Computed values

[r2SCAN] (10-13) CoFeMn surface [No. 164]: surface energy per unit area = 2.22 J m⁻²